Simulation summary

With r2SCAN-D4//PBE0-D3(BJ), we obtain for the gas-phase reaction Hf(CF3)(NMe2)3 → Hf(CF3)(NMe2)2 + NMe2 (remark: not checked against measurements; a species has a lower, rearranged form) a bond dissociation enthalpy at 298 K of 387.4 kJ/mol.

Calculations on the gas-phase reaction AlCl2(Me-amd) → AlCl2 + Me-amd (Me-amd: N,N'-dimethylacetamidinato) with ωB97M(2)//PBE0-D3(BJ) (remark: not checked against measurements) yield a bond dissociation enthalpy at 298 K of 520.6 kJ/mol.